Simulation summary

WMoS4 (P-3m1, No. 164), neutral molybdenum interstitial, 48-atom supercell | HSE06 (remark: doubtful) | total magnetic moment per cell 0.500 μB | highest spin magnetic moment among all atomic sites 0.102 μB